| compound | space group | functional | remark | bulk modulus [GPa] |
|---|---|---|---|---|
| LiHfNO | P-6m2 | MACE-MPA-0 (machine-learned potential) | - | 163 |
| Li3CuCl4 | R3m | DFT-PBEsol | - | 32 |
| GdPdZn2Al intermetallic | Imm2 | DFT-HSE06 | - | 86 |
| Pt8NiAu | P4/m | MACE-MPA-0 (machine-learned potential) | - | 229 |
| half-Heusler IrZrAs | - | DFT-r2SCAN | - | 171 |
| Y2MgGeN4 | I-42m | PET-OMat-S (machine-learned potential) | - | 112 |
| Sc2O2ClBr | P4mm | DFT-PBEsol | - | 33 |
| VPd intermetallic | P4/mmm | DFT (LDA) | - | 239 |
| TaCsTeO6 | P312 | MACE-MPA-0 (machine-learned potential) | - | 42 |
| Ca3SrSiGeO8 | C2 | rigid-ion Morse (force field) | - | 86 |
| CuIn2SnBi intermetallic | P3m1 | MACE-MPA-0 (machine-learned potential) | - | 42 |
| BaSrW2O8 | I-4 | DFT-PBEsol | - | 66 |
| Cu2ZnGeTe3S | Cm | SevenNet-0 (machine-learned potential) | - | 52 |
| hafnium titanium oxide (Hf3TiO8) | P-43m | PET-OMAD-S (machine-learned potential) | - | 231 |
| In2Ga2PSbAs2 | Pm | PET-OMat-S (machine-learned potential) | - | 52 |
| Ta2NiAl3 | P63/mmc | PET-OMat-S (machine-learned potential) | - | 168 |
| BaIrGe2 | R-3m | DFT-PBEsol | - | 85 |
| Ba3La intermetallic | I4/mmm | DFT-PBEsol | - | 11 |
| Ti3CoIr2Al6 | Cmmm | DFT-PBEsol | doubtful: it relaxed to a cell whose proportions differ from the given one's by over 8% | 155 |
| La2SeSCl2 | Pmn21 | DFT-PBEsol | - | 72 |
| Mn2CuAs2O8 | P-1 | MACE-MPA-0 (machine-learned potential) | - | 64 |
| scandium titanium niobium germanide (Sc2TiNbGe2) | P-4m2 | PET-OMat-S (machine-learned potential) | - | 99 |
| cadmium mercury sulfide (Cd5Hg3S8) | P3m1 | PET-MAD-S 1.6+D3(BJ) (machine-learned potential) | - | 61 |
| MoTaSSe3 | P3m1 | rVV10 | - | 50 |